First-principles data

Compound & System & Method & Binding energy (BE) of one additional F atom [eV] & ΔV_rel(F_i) [Å^3] & Total magnetic moment of the cell with one extra F atom relative to the pristine cell [μB] \\
\hline
L13 Pt3Cu & F in an interstitial position & MS2 & -1.10 & 7.7 & 0.00 \\